compound; symmetry; case; method; remark; computed bandgap [eV]
ordered AgBr0.5I0.5; -; two-dimensional structure; HSEsol; -; 2.77
LaRb2SbTe3S; #6; -; r2SCANh; -; 2.02
Al2Cd2SiGeO8F2; #5; -2.4% [010] uniaxial strain; DSH; -; 6.32
ZrPtAl; P-62m; -1% uniaxial strain along [1-100]; HSE06; -; 0.00
Al3NiY; #62; +0.75% [010] uniaxial strain; PBEsol; -; 0.00
CuNCO; Cmcm; -; GW (G0W0@r2SCAN); -; 2.88
MnFeSb2O8; #65; -; r²SCAN; doubtful; 0.00
KCsH2Cl4; #97; -; HSE06; -; 6.55
Al2Ga3InN6; #21; -; RS-DDH; -; 3.17
Al2YLaO6; #44; -0.8% [100] uniaxial strain; r²SCAN; -; 4.68
Al2Ga3P4As; #160; -; HSE06; -; 1.92
Ga2AlCu3Te6; #8; Cm site ordering, fraction of unlike pairs = 40%; HSE06; -; 0.00
Al6Zn6Y2Gd; #69; -; PBEsol; -; 0.00
Fe2Pd2Ni3; C2/m; -; PBEsol+DMFT; -; 0.00
Al2PAs; P1; -; HSE06; -; 2.01
Ni2Co2GeSi; #99; -; HSE06; -; 0.00